First-principles data

SevenNet-l3i5 (machine-learned potential) gives Li2RuIrNi2Ga2 (P-4m2) (1 + 1 superlattice) a bulk elastic modulus of 171 GPa. mTASK predicts that SnIrSe (P2₁/c) has a theoretical energy gap of 0.7 eV. DFT-LDA predicts that ZnHf₂N (Cmcm) (remark: doubtful: it includes the strain energy of another functional's geometry) has a formation energy from the elements of -1.4 eV atom⁻¹. PBEsol+D3(BJ) gives CsSbTe2 (R3m) (remark: doubtful) a direction-averaged hole mass m_h (harmonic mean) of 1.464 mₑ.